Within r2SCAN meta-GGA, N on O's site next to Y on Zr's site in HfZrO4 (Pc) (polar orthorhombic phase, Hf and Zr in alternate (001) planes, charge 0, at a 3-fold site of O, C1 symmetry, atom: the defect's N, with 1 O, 2 Hf, 1 Y and 1 Zr as neighbours) is found to have an Einstein frequency along the stiffest axis (all other atoms fixed) of 706 cm⁻¹, a middle principal Einstein frequency of the atom with the rest of the lattice held fixed of 517 cm⁻¹ and a lowest principal Einstein frequency of the atom with the rest of the lattice held fixed of 417 cm⁻¹. A pair made of a sulfur dopant on a carbon site and an arsenic dopant on a silicon site in 4H-silicon carbide (P6₃mc) (4H polytype, charge +1, C3v symmetry, atom: the defect's S, with 3 Si and 1 As as neighbours) was studied in HSE06 at r2SCAN's lattice, where its Einstein frequency along the stiffest axis (all other atoms fixed) equals 425 cm⁻¹. A pair made of a nitrogen dopant on an oxygen site and a fluorine dopant on an oxygen site in rutile germanium dioxide (P4₂/mnm) (charge 0, C2v symmetry, atom: the defect's N, with 3 Ge as neighbours) was studied in r2SCAN meta-GGA, where its Einstein frequency along the stiffest axis (all other atoms fixed) equals 864 cm⁻¹, its middle principal Einstein frequency of the atom with the rest of the lattice held fixed equals 849 cm⁻¹ and its lowest principal Einstein frequency of the atom with the rest of the lattice held fixed equals 382 cm⁻¹. A pair made of the oxygen self-interstitial and a silicon dopant on a zirconium site in monoclinic zirconia (P2₁/c) (charge -2, at a 3-fold site of O, C1 symmetry, atom: the defect's O, with 3 Zr and 2 O as neighbours) was studied in r2SCAN meta-GGA, where its Einstein frequency along the stiffest axis (all other atoms fixed) equals 573 cm⁻¹, its middle principal Einstein frequency of the atom with the rest of the lattice held fixed equals 497 cm⁻¹ and its lowest principal Einstein frequency of the atom with the rest of the lattice held fixed equals 334 cm⁻¹. Within r2SCAN meta-GGA, a pair made of an oxygen dopant on a phosphorus site and a magnesium dopant on a gallium site in GaP (gallium phosphide) (charge -2, Cs symmetry, atom: the defect's O, with 2 Ga and 1 Mg as neighbours) is found to have an Einstein frequency along the stiffest axis (all other atoms fixed) of 536 cm⁻¹, a middle principal Einstein frequency of the atom with the rest of the lattice held fixed of 448 cm⁻¹ and a lowest principal Einstein frequency of the atom with the rest of the lattice held fixed of 218 cm⁻¹. Within r2SCAN meta-GGA, a pair made of a zirconium dopant on an aluminum site and an oxygen dopant on a nitrogen site in AlN (aluminum nitride) (charge -2, C1 symmetry, atom: the defect's O, with 3 Al and 1 Zr as neighbours) is found to have an Einstein frequency along the stiffest axis (all other atoms fixed) of 684 cm⁻¹, a middle principal Einstein frequency of the atom with the rest of the lattice held fixed of 608 cm⁻¹ and a lowest principal Einstein frequency of the atom with the rest of the lattice held fixed of 399 cm⁻¹. Within RPBE at r2SCAN's lattice, a sulfur dopant on an oxygen site in monoclinic gallium oxide (charge +2, at a 3-fold site of O, C1 symmetry, atom: the defect's S, with 1 O and 3 Ga as neighbours) is found to have an Einstein frequency along the stiffest axis (all other atoms fixed) of 439 cm⁻¹. La on Hf's site next to interstitial H in monoclinic HfO2 (P21/c) (charge -2, C1 symmetry, atom: the defect's H, with 2 Hf, 4 O and 1 La as neighbours) was studied in r2SCAN meta-GGA, where its Einstein frequency along the stiffest axis (all other atoms fixed) equals 1348 cm⁻¹, its middle principal Einstein frequency of the atom with the rest of the lattice held fixed equals 1225 cm⁻¹ and its lowest principal Einstein frequency of the atom with the rest of the lattice held fixed equals 923 cm⁻¹. Within r2SCAN meta-GGA, a pair made of a boron dopant on a gallium site and an aluminum dopant on a gallium site in GaN (gallium nitride) (charge +1, Cs symmetry, atom: the defect's Al, with 4 N as neighbours) (remark: further local modes may be missing) is found to have an Einstein frequency along the stiffest axis (all other atoms fixed) of 486 cm⁻¹, a middle principal Einstein frequency of the atom with the rest of the lattice held fixed of 483 cm⁻¹ and a lowest principal Einstein frequency of the atom with the rest of the lattice held fixed of 431 cm⁻¹. Within r2SCAN meta-GGA, Si on In's site next to a vacancy of In in CuAu-I ordered InGaAs2 (P-4m2) (In and Ga in alternate (001) planes (the real alloy is mostly random), charge -2, Cs symmetry, atom: the defect's Si, with 4 As as neighbours) is found to have an Einstein frequency along the stiffest axis (all other atoms fixed) of 331 cm⁻¹, a middle principal Einstein frequency of the atom with the rest of the lattice held fixed of 312 cm⁻¹ and a lowest principal Einstein frequency of the atom with the rest of the lattice held fixed of 308 cm⁻¹. Within r2SCAN meta-GGA, a pair made of a substitutional nitrogen atom and a substitutional arsenic atom in Ge (germanium) (at the measured lattice, charge 0, C3v symmetry, atom: the defect's N, with 3 Ge as neighbours) is found to have an Einstein frequency along the stiffest axis (all other atoms fixed) of 552 cm⁻¹, a middle principal Einstein frequency of the atom with the rest of the lattice held fixed of 551 cm⁻¹ and a lowest principal Einstein frequency of the atom with the rest of the lattice held fixed of 231 cm⁻¹. Within r2SCAN meta-GGA, a pair made of a nitrogen dopant on an oxygen site and a nitrogen dopant on an oxygen site in anatase titanium dioxide (charge +2, Ci but nearly C2h symmetry, atom: one of the defect's two N, with 1 N and 3 Ti as neighbours) is found to have an Einstein frequency along the stiffest axis (all other atoms fixed) of 1112 cm⁻¹, a middle principal Einstein frequency of the atom with the rest of the lattice held fixed of 655 cm⁻¹ and a lowest principal Einstein frequency of the atom with the rest of the lattice held fixed of 299 cm⁻¹. Within r2SCAN meta-GGA, a pair made of interstitial hydrogen and a carbon dopant on a boron site in c-boron nitride (charge -2, C1 but nearly Cs symmetry, atom: the defect's C, with 1 H, 2 N and 1 B as neighbours) is found to have an Einstein frequency along the stiffest axis (all other atoms fixed) of 1271 cm⁻¹, a middle principal Einstein frequency of the atom with the rest of the lattice held fixed of 1035 cm⁻¹ and a lowest principal Einstein frequency of the atom with the rest of the lattice held fixed of 949 cm⁻¹. Within PBEsol at r2SCAN's lattice, a pair made of a substitutional tin atom and a substitutional nitrogen atom in diamond (carbon) (charge 0, Cs symmetry, atom: the defect's N, with 2 C and 1 Sn as neighbours) is found to have an Einstein frequency along the stiffest axis (all other atoms fixed) of 1036 cm⁻¹. Within r2SCAN meta-GGA, Be on In's site next to Se on P's site in zinc-blende InP (F-43m) (charge 0, C3v symmetry, atom: the defect's Be, with 3 P and 1 Se as neighbours) is found to have an Einstein frequency along the stiffest axis (all other atoms fixed) of 451 cm⁻¹, a middle principal Einstein frequency of the atom with the rest of the lattice held fixed of 451 cm⁻¹ and a lowest principal Einstein frequency of the atom with the rest of the lattice held fixed of 296 cm⁻¹. A pair made of interstitial hydrogen and a zirconium dopant on a lanthanum site in A-lanthanum oxide (charge +2, C1 symmetry, atom: the defect's H, with 1 O, 1 Zr and 2 La as neighbours) was studied in r2SCAN meta-GGA (remark: the structure may be metastable in r2SCAN; further local modes may be missing), where its Einstein frequency along the stiffest axis (all other atoms fixed) equals 3074 cm⁻¹, its middle principal Einstein frequency of the atom with the rest of the lattice held fixed equals 1082 cm⁻¹ and its lowest principal Einstein frequency of the atom with the rest of the lattice held fixed equals 891 cm⁻¹. A pair made of a sulfur dopant on an oxygen site and an aluminum dopant on a silicon site in α-quartz silica (charge +1, C1 symmetry, atom: the defect's Al, with 4 O as neighbours) was studied in r2SCAN meta-GGA (remark: the structure may be metastable in r2SCAN), where its Einstein frequency along the stiffest axis (all other atoms fixed) equals 653 cm⁻¹, its middle principal Einstein frequency of the atom with the rest of the lattice held fixed equals 474 cm⁻¹ and its lowest principal Einstein frequency of the atom with the rest of the lattice held fixed equals 355 cm⁻¹. Within r2SCAN meta-GGA, Mg on Ga's site next to N on As's site in zinc-blende GaAs (F-43m) (charge -1, C3v symmetry, atom: the defect's Mg, with 1 N and 3 As as neighbours) is found to have an Einstein frequency along the stiffest axis (all other atoms fixed) of 307 cm⁻¹, a middle principal Einstein frequency of the atom with the rest of the lattice held fixed of 253 cm⁻¹ and a lowest principal Einstein frequency of the atom with the rest of the lattice held fixed of 252 cm⁻¹. A pair made of a missing oxygen atom and a silicon-on-hafnium antisite in zircon-type hafnium silicate (charge -2, C1 symmetry, atom: the defect's Si, with 3 O as neighbours) was studied in RPBE at r2SCAN's lattice, where its Einstein frequency along the stiffest axis (all other atoms fixed) equals 281 cm⁻¹. Within r2SCAN meta-GGA, a silicon dopant on a tin site in rutile tin dioxide (P4₂/mnm) (charge 0, D2h symmetry, atom: the defect's Si, with 6 O as neighbours) is found to have an Einstein frequency along the stiffest axis (all other atoms fixed) of 467 cm⁻¹, a middle principal Einstein frequency of the atom with the rest of the lattice held fixed of 414 cm⁻¹ and a lowest principal Einstein frequency of the atom with the rest of the lattice held fixed of 369 cm⁻¹. A pair made of a zirconium dopant on an aluminum site and a silicon dopant on an aluminum site in alpha-alumina (R3̄c) (charge 0, C3 symmetry, atom: the defect's Si, with 3 O as neighbours) was studied in r2SCAN meta-GGA, where its Einstein frequency along the stiffest axis (all other atoms fixed) equals 539 cm⁻¹, its middle principal Einstein frequency of the atom with the rest of the lattice held fixed equals 536 cm⁻¹ and its lowest principal Einstein frequency of the atom with the rest of the lattice held fixed equals 536 cm⁻¹. Within r2SCAN meta-GGA, a pair made of a nitrogen dopant on a sulfur site and a fluorine dopant on a sulfur site in molybdenite (molybdenum disulfide) (P6₃/mmc) (2H polytype, at the measured lattice, charge -1, Cs symmetry, atom: the defect's N, with 3 Mo as neighbours) is found to have an Einstein frequency along the stiffest axis (all other atoms fixed) of 576 cm⁻¹, a middle principal Einstein frequency of the atom with the rest of the lattice held fixed of 573 cm⁻¹ and a lowest principal Einstein frequency of the atom with the rest of the lattice held fixed of 522 cm⁻¹.